monoclinic AlInGa₄Te₃S₃ [#8] by rSCAN (remark: doubtful: it includes the strain energy of another functional's geometry) -> energy of mixing from In2Ga4Te3S3 and Al2Ga4Te3S3 in the Cm structure -12.92 meV/atom